[r²SCAN+rVV10] ZnSe2·5H2O in P21: calculated lowest direct bandgap = 2.12 eV
[r2SCAN] Nb2ZrH4 in Fd-3m, cubic: mean atomic volume = 10.2 A^3/atom
[r²SCAN+rVV10] cubic perovskite CsGeBr3: net magnetic moment μ = 0.00 μB per atom
[r²SCAN+rVV10] As2O2Cl6 in C2/m, monoclinic: formation energy from the elements = -0.82 eV per atom
[r2SCAN] YAsS in Pnma, orthorhombic: mean atomic volume = 20.9 A^3/atom
[PBE] TlBa2O in Cmme, orthorhombic: density = 5.30 g/cm3, formation energy with respect to competing phases = 59 meV atom⁻¹, E_coh = 3.63 eV per atom, N(E_F) = 0.56 per eV per atom
[G₀W₀@r²SCAN] inverse perovskite BaLiF3, start: r²SCAN: G0W0-corrected r2SCAN minimum direct band gap = 10.88 eV, minimum direct gap minus fundamental gap from G0W0 on top of r2SCAN = 0.00 eV; vs expt.: band gap = 9.8 eV
[HSE06] ZrNa2Se3 in C2/m, monoclinic: formation energy from the elements = -1.48 eV per atom
[r²SCAN+D4] (POBr3)(P4O8) in P1: net magnetic moment μ = 0.00 μB per atom
[PBE] inverse perovskite SrLiH3: density = 2.95 g/cm3, formation energy with respect to competing phases = -22 meV atom⁻¹, E_coh = 2.52 eV per atom; vs expt.: density = 2.877 g/cm³ (perovskite, X-ray powder diffraction)
[r²SCAN+U] spinel In2MnO4: maximum atomic magnetic moment μ_max = 4.14 μB, μ_0M_s = 0.00 T, magnetic energy difference ΔE = E_other − E_FM (lowest-energy other order) = -11 meV per magnetic atom
[PBEsol] Pt2CeSi2 in P4/nmm, tetragonal: formation energy from the elements = -1.12 eV per atom